DFT results

At the PBEsol+DMFT level, orthorhombic GeNiZn (space group Imma, orthorhombic) shows a largest lasting magnetic moment of any d shell in the paramagnetic regime of 0.048 Bohr magnetons, a max. instantaneous d moment of 0.935 Bohr magnetons and an effective mass enhancement of 1.114. At the r2SCAN meta-GGA level, tetragonal Ag2Ti (space group P4/nmm, tetragonal) shows a volume of 17.2 Å³ per atom. At the DFT (PBEsol) level, Mg3HgSe4 (space group Pm-3m) shows a compression modulus of 68 GPa. According to DFT-LDA, cubic GaMgYZn (space group F-43m, cubic) has an enthalpy of formation of -0.42 eV per atom. At the r2SCAN meta-GGA level, Ga5N3As2 (space group R3m) (-2% biaxial strain in the (10-10) plane) shows a length of lattice vector c of 42.89 Å, a crystallographic density D_x of 5.951 g/cc, a mean nearest-neighbour distance of 2.048 Å, a minimum first-shell distance around N of 1.915 Å, a longest N–neighbour distance in the first coordination sphere of 2.119 Å and a perpendicular strain ε_⊥ along the (10-10) normal of 1.551 %. According to PET-OMat-S (machine-learned potential), YSH (space group P-6m2) (+0.8% biaxial strain in the (11-20) plane) has a volume of 15.4 Å³ per atom. According to DFT (PBEsol), tetragonal ordered Ge0.25Si0.75 (space group P-4m2, tetragonal) ((001) in-plane biaxial strain of +1.5%) (remark: doubtful: two programs disagree under PBEsol) has a c-axis component of the lattice thermal conductivity tensor at room temperature of 58.17 W/m-K. Experiment gives Ge0.25Si0.75 (alloy, amorphous) a thermal conductivity of 0.76 W/(m K) (film, differential 3-omega). According to DFT-LDA, hexagonal BaCdOSe (space group P6_3mc, hexagonal) (under biaxial strain of +1.5% in the (0001) plane, other dimensions fixed) has a ΔE vs. the undeformed cell of 4.971 meV atom⁻¹ and an average in-plane stress (tensile positive) of 2.162 GPa.